- PtMnSb in I-4m2: PBE+SOC (remark: not the ground state) density of states within about 0.4 eV of the Fermi energy 0.492 states/eV per atom, maximum local spin moment 3.879 μB; vs measured: PtMnSb (half-Heusler, F-43m): ordered moment 4.02 μB (for Mn, spin moment only, XMCD sum rules)